{"formula": "HfMo3Ga2C2", "sg": "P3m1, trigonal", "xc": "SevenNet-l3i5 (machine-learned potential)", "volume [Å³/atom]": 14.2}
{"formula": "RuPdSi2", "sg": "Fm-3m, cubic", "xc": "SCAN+rVV10", "volume [Å³/atom]": 12.9}
{"formula": "BaMg2PtSi", "sg": "I4mm", "xc": "PET-OMAD-S (machine-learned potential)", "volume [Å³/atom]": 22.9}
{"formula": "AuPd", "sg": "I41/amd, tetragonal", "xc": "r²SCAN", "volume [Å³/atom]": 16.2}
{"formula": "TaWB", "sg": "Cmcm, orthorhombic", "xc": "r²SCAN", "volume [Å³/atom]": 12.8}
{"formula": "Mg2Cd3STe4", "sg": "R3m, rhombohedral", "xc": "PET-OMAD-S (machine-learned potential)", "volume [Å³/atom]": 31.6}
{"formula": "SrMg2S3", "sg": "P-3m1, trigonal", "xc": "r²SCAN", "volume [Å³/atom]": 20.6}
{"formula": "Cs4TlI4Cl", "sg": "I4, tetragonal", "case": "-1.6% uniaxial strain along [100]", "xc": "r²SCAN", "volume [Å³/atom]": 53.2}
{"formula": "Co3AlGa2", "sg": "P-3m1, trigonal", "xc": "r²SCAN", "volume [Å³/atom]": 11.4}
{"formula": "calcium monophosphide (CaP)", "sg": "P-62m, hexagonal", "xc": "GGA-PBEsol", "volume [Å³/atom]": 23.3}
{"formula": "SrCdSn", "sg": "P63mc, hexagonal", "xc": "GGA-PBEsol", "volume [Å³/atom]": 28.0}
{"formula": "SrPb2Te3", "sg": "P-3m1, trigonal", "xc": "PET-MAD-S 1.6 (machine-learned potential)", "volume [Å³/atom]": 35.8}
{"formula": "AgCu8", "sg": "I4/mmm, tetragonal", "case": "+0.8% biaxial strain in the (001) plane", "xc": "PET-OMAD-S (machine-learned potential)", "volume [Å³/atom]": 12.0}
{"formula": "MgCdSe2", "sg": "Pmc21, orthorhombic", "xc": "PET-OMAD-S (machine-learned potential)", "volume [Å³/atom]": 27.2}
{"formula": "Ga3AlPAs3", "sg": "P3m1, trigonal", "case": "-2% biaxial strain in the (0001) plane", "xc": "HSE", "volume [Å³/atom]": 21.6}
{"formula": "Ti2ZrMo2", "sg": "R-3m, rhombohedral", "xc": "r²SCAN", "volume [Å³/atom]": 17.4}